Sn4SbAs2 (space group P1); LDA; density of states within about 0.4 eV of the Fermi level 0.376 states/eV per atom
Rb2CrCl2Br2 (space group I4/mmm), spin-restricted; MVS; density of states within about 0.4 eV of the Fermi level 0.912 states/eV per atom
Al3Se2S (space group C2/m), C2/m-ordered; LDA; density of states within about 0.4 eV of the Fermi level 0.402 states/eV per atom
Al3B3N4Sb2 (space group P3m1); r²SCAN+rVV10 (remark: doubtful: the average over energy may be far from the value at the Fermi level itself, and can even change the other way); density of states within about 0.4 eV of the Fermi level 0.126 states/eV per atom
Ir12Co2Ni (space group I4/m), +0.8% biaxial strain in the (001) plane; GGA-PBEsol; density of states within about 0.4 eV of the Fermi level 1.146 states/eV per atom; spin polarisation near the Fermi level -1.91 %; largest spin moment on one atom 1.172 μB; energy relative to the unstrained cell 3.014 meV/atom; mean in-plane stress, positive in tension 4.475 GPa
Sc5SiSe4S (space group C2/m), -1% equibiaxial strain in (001); v2-sregTM; density of states within about 0.4 eV of the Fermi level 0.241 states/eV per atom
Ir7Ge3Si (space group P-6m2); BLYP; density of states within about 0.4 eV of the Fermi level 0.552 states/eV per atom
Ru4FeAl3 (space group P4/mmm), -1.5% [001] uniaxial strain; r²SCAN; density of states within about 0.4 eV of the Fermi level 0.627 states/eV per atom; largest spin moment on one atom 2.813 μB; energy relative to the unstrained cell 2.882 meV/atom; uniaxial stress, positive in tension -4.216 GPa
Ba2SrFe3O9 (space group P-3m1); r²SCAN+rVV10; density of states within about 0.4 eV of the Fermi level 0.158 states/eV per atom; spin polarisation near the Fermi level 31.19 %; largest spin moment on one atom 3.402 μB
Mn2Hf2CSi2 (space group I4/mmm), spin-restricted; HISS; density of states within about 0.4 eV of the Fermi level 0.366 states/eV per atom
ordered Cd1.5Zn0.5Ag (space group Cmmm); r²SCAN; density of states within about 0.4 eV of the Fermi level 0.239 states/eV per atom
Y2Zn17 (space group R-3m), +2.4% biaxial strain in the (0001) plane; optB86b-vdW; density of states within about 0.4 eV of the Fermi level 0.267 states/eV per atom; energy relative to the unstrained cell 9.792 meV/atom; mean in-plane stress, positive in tension 4.243 GPa
Sc6Ni3Zn3BC2 (space group C2/m); GGA-PBEsol; density of states within about 0.4 eV of the Fermi level 0.728 states/eV per atom
Ba8Cu3Au3Zn2 (space group Fmm2), Fmm2 ordering, 100% unlike pairs; HSE; density of states within about 0.4 eV of the Fermi level 0.627 states/eV per atom
Ni6PtGe4 (space group P3m1); optB86b-vdW; density of states within about 0.4 eV of the Fermi level 0.581 states/eV per atom
Pt2NiAl3 (space group Fmmm); r²SCAN; density of states within about 0.4 eV of the Fermi level 0.562 states/eV per atom; energy relative to the P-4m2 order 30.80 meV/atom
Sc2IrNi2Pt (space group C2/c), +3.38% shear strain between [001] and [010]; r²SCAN; density of states within about 0.4 eV of the Fermi level 0.819 states/eV per atom; energy relative to the unstrained cell 4.191 meV/atom; shear stress 2.603 GPa
Cu9InSn2 (space group P-6m2); GGA-PBEsol; density of states within about 0.4 eV of the Fermi level 0.350 states/eV per atom
Ti2CrCoPt2Al2 (space group Pmmm); r²SCAN (remark: doubtful); density of states within about 0.4 eV of the Fermi level 0.346 states/eV per atom; spin polarisation near the Fermi level 76.84 %; largest spin moment on one atom 1.506 μB
TiSn3S4Te4 (space group C2), -1.5% equibiaxial strain in (100); OFR2; density of states within about 0.4 eV of the Fermi level 0.384 states/eV per atom
Tl-2212 (Ba2CaCu2Tl2O8), +0.8% [100] uniaxial strain; WC; density of states within about 0.4 eV of the Fermi level 0.161 states/eV per atom
Cu2ZnSnSe2Te2 (space group P1); GGA-PBEsol; density of states within about 0.4 eV of the Fermi level 0.153 states/eV per atom
TiRu4Al3 (space group Fmmm); r²SCAN (remark: doubtful: the average over energy may be far from the value at the Fermi level itself, and can even change the other way); density of states within about 0.4 eV of the Fermi level 0.649 states/eV per atom
ordered Hf0.125Zr0.125Ti0.75N (space group Fmmm), [100]–[010] shear strain: +1.5%; LDA; density of states within about 0.4 eV of the Fermi level 0.401 states/eV per atom
W2MoSiC4 (space group P3m1), -3% equibiaxial strain in (0001); r²SCAN+rVV10; density of states within about 0.4 eV of the Fermi level 0.454 states/eV per atom
Sr3Zn6Sn3PbGe2 (space group Fmm2); r²SCAN; density of states within about 0.4 eV of the Fermi level 0.250 states/eV per atom
W3VMn8 (space group P3m1); LDA; density of states within about 0.4 eV of the Fermi level 1.348 states/eV per atom
In5AlN4P2 (space group P3m1), -2% uniaxial strain along [11-20]; GGA-PBEsol; density of states within about 0.4 eV of the Fermi level 0.108 states/eV per atom; energy relative to the unstrained cell 2.265 meV/atom; uniaxial stress, positive in tension -2.122 GPa
PdGe2 (space group Cmce); SG4; density of states within about 0.4 eV of the Fermi level 0.355 states/eV per atom
TiNbMo2S8 (space group P-6m2), on the lattice of ZrNbMo2S8; HSE06+D3(BJ); density of states within about 0.4 eV of the Fermi level 0.233 states/eV per atom
W6Cu7 (space group R-3m), +2% [1-100] uniaxial strain; r²SCAN; density of states within about 0.4 eV of the Fermi level 0.647 states/eV per atom; energy relative to the unstrained cell 2.522 meV/atom; uniaxial stress, positive in tension 3.700 GPa
Y3TiAl2O9 (space group P-3m1); r²SCAN; density of states within about 0.4 eV of the Fermi level 0.258 states/eV per atom; spin polarisation near the Fermi level 62.27 %; largest spin moment on one atom 0.512 μB